DFT results

r2SCAN+rVV10 with HSE06 band edges predicts that LiTa<sub>3</sub>O<sub>8</sub>(010) on a BaS<sub>3</sub>(001) substrate has a valence band offset E<sub>v</sub>(LiTa<sub>3</sub>O<sub>8</sub>) − E<sub>v</sub>(BaS<sub>3</sub>) of -2.22 eV and a conduction band offset E<sub>c</sub>(LiTa<sub>3</sub>O<sub>8</sub>) − E<sub>c</sub>(BaS<sub>3</sub>) of 0.230 eV. r2SCAN+rVV10 with HSE06 band edges gives Bi<sub>2</sub>Te<sub>3</sub>(0001) on a ThO<sub>2</sub>(111) substrate a valence band offset E<sub>v</sub>(Bi<sub>2</sub>Te<sub>3</sub>) − E<sub>v</sub>(ThO<sub>2</sub>) of 1.51 eV and a conduction band offset E<sub>c</sub>(Bi<sub>2</sub>Te<sub>3</sub>) − E<sub>c</sub>(ThO<sub>2</sub>) of -4.26 eV. r2SCAN+rVV10 with HSE06 band edges predicts that CaF<sub>2</sub>(110) on a trigonal SiO<sub>2</sub>(10-10) substrate has a valence band offset E<sub>v</sub>(CaF<sub>2</sub>) − E<sub>v</sub>(SiO<sub>2</sub>) of -1.92 eV and a conduction band offset E<sub>c</sub>(CaF<sub>2</sub>) − E<sub>c</sub>(SiO<sub>2</sub>) of -0.295 eV. r2SCAN+rVV10 with HSE06 band edges predicts that I4/m Ba2CaWO6(112) on Fm-3m HfO2(110), fit 2 has a valence band offset E<sub>v</sub>(Ba<sub>2</sub>CaWO<sub>6</sub>) − E<sub>v</sub>(HfO<sub>2</sub>) of -0.253 eV and a conduction band offset E<sub>c</sub>(Ba<sub>2</sub>CaWO<sub>6</sub>) − E<sub>c</sub>(HfO<sub>2</sub>) of -1.44 eV. r2SCAN+rVV10 with HSE06 band edges predicts that LaSF(001) on a HgI<sub>2</sub>(001) substrate has a valence band offset E<sub>v</sub>(LaSF) − E<sub>v</sub>(HgI<sub>2</sub>) of -0.465 eV and a conduction band offset E<sub>c</sub>(LaSF) − E<sub>c</sub>(HgI<sub>2</sub>) of 0.119 eV. r2SCAN+rVV10 with HSE06 band edges gives cubic CdS(110) on an AgLaOS(102) substrate a valence band offset E<sub>v</sub>(CdS) − E<sub>v</sub>(AgLaOS) of -0.483 eV and a conduction band offset E<sub>c</sub>(CdS) − E<sub>c</sub>(AgLaOS) of -0.767 eV. r2SCAN+rVV10 with HSE06 band edges predicts that P31c Si3N4(10-10) on R3c ZnSnO3(11-20) has a valence band offset E<sub>v</sub>(Si<sub>3</sub>N<sub>4</sub>) − E<sub>v</sub>(ZnSnO<sub>3</sub>) of 1.67 eV and a conduction band offset E<sub>c</sub>(Si<sub>3</sub>N<sub>4</sub>) − E<sub>c</sub>(ZnSnO<sub>3</sub>) of 4.66 eV. r2SCAN+rVV10 with HSE06 band edges gives Sc<sub>2</sub>O<sub>2</sub>S(0001) on a Mg<sub>4</sub>Nb<sub>2</sub>O<sub>9</sub>(0001) substrate a valence band offset E<sub>v</sub>(Sc<sub>2</sub>O<sub>2</sub>S) − E<sub>v</sub>(Mg<sub>4</sub>Nb<sub>2</sub>O<sub>9</sub>) of 0.914 eV and a conduction band offset E<sub>c</sub>(Sc<sub>2</sub>O<sub>2</sub>S) − E<sub>c</sub>(Mg<sub>4</sub>Nb<sub>2</sub>O<sub>9</sub>) of -1.09 eV. r2SCAN+rVV10 with HSE06 band edges gives Pb<sub>2</sub>O<sub>3</sub>(10-1) on a LaInO<sub>3</sub>(100) substrate a valence band offset E<sub>v</sub>(Pb<sub>2</sub>O<sub>3</sub>) − E<sub>v</sub>(LaInO<sub>3</sub>) of 0.478 eV and a conduction band offset E<sub>c</sub>(Pb<sub>2</sub>O<sub>3</sub>) − E<sub>c</sub>(LaInO<sub>3</sub>) of -1.88 eV. r2SCAN+rVV10 with HSE06 band edges predicts that R-3c Al2O3(0001) on Fm-3m Na2Se(111) has a valence band offset E<sub>v</sub>(Al<sub>2</sub>O<sub>3</sub>) − E<sub>v</sub>(Na<sub>2</sub>Se) of -0.655 eV and a conduction band offset E<sub>c</sub>(Al<sub>2</sub>O<sub>3</sub>) − E<sub>c</sub>(Na<sub>2</sub>Se) of 4.59 eV. r2SCAN+rVV10 with HSE06 band edges gives R-3m TlBiS2(10-14) on Fm-3m PbS(110), fit 4 a valence band offset E<sub>v</sub>(TlBiS<sub>2</sub>) − E<sub>v</sub>(PbS) of 0.0171 eV and a conduction band offset E<sub>c</sub>(TlBiS<sub>2</sub>) − E<sub>c</sub>(PbS) of -0.0296 eV. r2SCAN+rVV10 with HSE06 band edges gives SrHfO<sub>3</sub>(001) on a CuInSe<sub>2</sub>(110) substrate a valence band offset E<sub>v</sub>(SrHfO<sub>3</sub>) − E<sub>v</sub>(CuInSe<sub>2</sub>) of -2.68 eV and a conduction band offset E<sub>c</sub>(SrHfO<sub>3</sub>) − E<sub>c</sub>(CuInSe<sub>2</sub>) of 2.32 eV. r2SCAN+rVV10 with HSE06 band edges predicts that CuGaO<sub>2</sub>(01-12) on a Sr<sub>2</sub>In<sub>2</sub>O<sub>5</sub>(100) substrate, fit 2 has a valence band offset E<sub>v</sub>(CuGaO<sub>2</sub>) − E<sub>v</sub>(Sr<sub>2</sub>In<sub>2</sub>O<sub>5</sub>) of 0.984 eV and a conduction band offset E<sub>c</sub>(CuGaO<sub>2</sub>) − E<sub>c</sub>(Sr<sub>2</sub>In<sub>2</sub>O<sub>5</sub>) of 1.13 eV. r2SCAN+rVV10 with HSE06 band edges predicts that YCuS<sub>2</sub>(100) on a hexagonal MoS<sub>2</sub>(0001) substrate has a valence band offset E<sub>v</sub>(YCuS<sub>2</sub>) − E<sub>v</sub>(MoS<sub>2</sub>) of -0.496 eV and a conduction band offset E<sub>c</sub>(YCuS<sub>2</sub>) − E<sub>c</sub>(MoS<sub>2</sub>) of 0.709 eV. r2SCAN+rVV10 with HSE06 band edges gives orthorhombic BaTiO<sub>3</sub>(100) on a CaF<sub>2</sub>(111) substrate, fit 3 a valence band offset E<sub>v</sub>(BaTiO<sub>3</sub>) − E<sub>v</sub>(CaF<sub>2</sub>) of 2.74 eV and a conduction band offset E<sub>c</sub>(BaTiO<sub>3</sub>) − E<sub>c</sub>(CaF<sub>2</sub>) of -3.24 eV. r2SCAN+rVV10 with HSE06 band edges gives Ba<sub>3</sub>In<sub>2</sub>O<sub>6</sub>(001) on a ZnTe(100) substrate a valence band offset E<sub>v</sub>(Ba<sub>3</sub>In<sub>2</sub>O<sub>6</sub>) − E<sub>v</sub>(ZnTe) of -1.89 eV and a conduction band offset E<sub>c</sub>(Ba<sub>3</sub>In<sub>2</sub>O<sub>6</sub>) − E<sub>c</sub>(ZnTe) of -1.81 eV. r2SCAN+rVV10 with HSE06 band edges predicts that SrO(100) on a CuSbS<sub>2</sub>(001) substrate has a valence band offset E<sub>v</sub>(SrO) − E<sub>v</sub>(CuSbS<sub>2</sub>) of -0.696 eV and a conduction band offset E<sub>c</sub>(SrO) − E<sub>c</sub>(CuSbS<sub>2</sub>) of 2.44 eV. r2SCAN+rVV10 with HSE06 band edges predicts that cubic GeTe(100) on a Cu<sub>2</sub>CdSiTe<sub>4</sub>(001) substrate has a valence band offset E<sub>v</sub>(GeTe) − E<sub>v</sub>(Cu<sub>2</sub>CdSiTe<sub>4</sub>) of 0.373 eV and a conduction band offset E<sub>c</sub>(GeTe) − E<sub>c</sub>(Cu<sub>2</sub>CdSiTe<sub>4</sub>) of -0.485 eV. r2SCAN+rVV10 with HSE06 band edges gives CoAsS(010) on a GaP(110) substrate, fit 2 a valence band offset E<sub>v</sub>(CoAsS) − E<sub>v</sub>(GaP) of -0.271 eV and a conduction band offset E<sub>c</sub>(CoAsS) − E<sub>c</sub>(GaP) of -0.699 eV. r2SCAN+rVV10 with HSE06 band edges predicts that CdP<sub>2</sub>(100) on a Ba<sub>2</sub>ZnO<sub>3</sub>(001) substrate has a valence band offset E<sub>v</sub>(CdP<sub>2</sub>) − E<sub>v</sub>(Ba<sub>2</sub>ZnO<sub>3</sub>) of 2.01 eV and a conduction band offset E<sub>c</sub>(CdP<sub>2</sub>) − E<sub>c</sub>(Ba<sub>2</sub>ZnO<sub>3</sub>) of -0.338 eV. r2SCAN+rVV10 with HSE06 band edges gives R-3c Al2O3 (01-12) with a R-3 BaSnF6 (01-12) overlayer, lattice match 2 a valence band offset E<sub>v</sub>(BaSnF<sub>6</sub>) − E<sub>v</sub>(Al<sub>2</sub>O<sub>3</sub>) of -2.68 eV and a conduction band offset E<sub>c</sub>(BaSnF<sub>6</sub>) − E<sub>c</sub>(Al<sub>2</sub>O<sub>3</sub>) of -3.13 eV. r2SCAN+rVV10 with HSE06 band edges gives Ag<sub>2</sub>ZnSnS<sub>4</sub>(001) on a NaMgF<sub>3</sub>(010) substrate a valence band offset E<sub>v</sub>(Ag<sub>2</sub>ZnSnS<sub>4</sub>) − E<sub>v</sub>(NaMgF<sub>3</sub>) of 4.33 eV and a conduction band offset E<sub>c</sub>(Ag<sub>2</sub>ZnSnS<sub>4</sub>) − E<sub>c</sub>(NaMgF<sub>3</sub>) of -3.95 eV. r2SCAN+rVV10 with HSE06 band edges predicts that Ba<sub>3</sub>As<sub>2</sub>O<sub>8</sub>(0001) on a BaZrO<sub>3</sub>(100) substrate has a valence band offset E<sub>v</sub>(Ba<sub>3</sub>As<sub>2</sub>O<sub>8</sub>) − E<sub>v</sub>(BaZrO<sub>3</sub>) of -1.18 eV and a conduction band offset E<sub>c</sub>(Ba<sub>3</sub>As<sub>2</sub>O<sub>8</sub>) − E<sub>c</sub>(BaZrO<sub>3</sub>) of 0.414 eV. r2SCAN+rVV10 with HSE06 band edges predicts that RbNdO<sub>2</sub>(0001) on a CuGaS<sub>2</sub>(101) substrate, fit 2 (remark: 4f levels left out) has a valence band offset E<sub>v</sub>(RbNdO<sub>2</sub>) − E<sub>v</sub>(CuGaS<sub>2</sub>) of 1.31 eV and a conduction band offset E<sub>c</sub>(RbNdO<sub>2</sub>) − E<sub>c</sub>(CuGaS<sub>2</sub>) of 3.92 eV. r2SCAN+rVV10 with HSE06 band edges predicts that PtS(110) on a SnO<sub>2</sub>(100) substrate has a valence band offset E<sub>v</sub>(PtS) − E<sub>v</sub>(SnO<sub>2</sub>) of 2.39 eV and a conduction band offset E<sub>c</sub>(PtS) − E<sub>c</sub>(SnO<sub>2</sub>) of 1.10 eV. r2SCAN+rVV10 with HSE06 band edges gives C2/c MgGeO3(110) on R-3m TlSbTe2(0001) a valence band offset E<sub>v</sub>(MgGeO<sub>3</sub>) − E<sub>v</sub>(TlSbTe<sub>2</sub>) of -4.32 eV and a conduction band offset E<sub>c</sub>(MgGeO<sub>3</sub>) − E<sub>c</sub>(TlSbTe<sub>2</sub>) of 0.150 eV. r2SCAN+rVV10 with HSE06 band edges gives LaScO<sub>3</sub>(100) on an AlP(110) substrate a valence band offset E<sub>v</sub>(LaScO<sub>3</sub>) − E<sub>v</sub>(AlP) of -2.20 eV and a conduction band offset E<sub>c</sub>(LaScO<sub>3</sub>) − E<sub>c</sub>(AlP) of 1.37 eV. r2SCAN+rVV10 with HSE06 band edges gives monoclinic HfO<sub>2</sub>(10-1) on a triclinic HfZrO<sub>4</sub>(101) [baddeleyite (-101)] substrate a valence band offset E<sub>v</sub>(HfO<sub>2</sub>) − E<sub>v</sub>(HfZrO<sub>4</sub>) of -0.000349 eV and a conduction band offset E<sub>c</sub>(HfO<sub>2</sub>) − E<sub>c</sub>(HfZrO<sub>4</sub>) of 0.297 eV. r2SCAN+rVV10 with HSE06 band edges predicts that NaInS<sub>2</sub>(10-14) on a CoAsS(100) substrate, fit 2 has a valence band offset E<sub>v</sub>(NaInS<sub>2</sub>) − E<sub>v</sub>(CoAsS) of -0.820 eV and a conduction band offset E<sub>c</sub>(NaInS<sub>2</sub>) − E<sub>c</sub>(CoAsS) of 0.200 eV. r2SCAN+rVV10 with HSE06 band edges predicts that SrO(100) on a tetragonal HfO<sub>2</sub>(100) substrate, fit 3 has a valence band offset E<sub>v</sub>(SrO) − E<sub>v</sub>(HfO<sub>2</sub>) of 0.384 eV and a conduction band offset E<sub>c</sub>(SrO) − E<sub>c</sub>(HfO<sub>2</sub>) of -1.15 eV. r2SCAN+rVV10 with HSE06 band edges predicts that Ar(111) on an AlN(10-10) substrate, fit 4 has a valence band offset E<sub>v</sub>(Ar) − E<sub>v</sub>(AlN) of -4.42 eV and a conduction band offset E<sub>c</sub>(Ar) − E<sub>c</sub>(AlN) of 0.349 eV. r2SCAN+rVV10 with HSE06 band edges gives SnO<sub>2</sub>(110) on a hexagonal CdSe(10-10) substrate a valence band offset E<sub>v</sub>(SnO<sub>2</sub>) − E<sub>v</sub>(CdSe) of -1.93 eV and a conduction band offset E<sub>c</sub>(SnO<sub>2</sub>) − E<sub>c</sub>(CdSe) of -0.539 eV.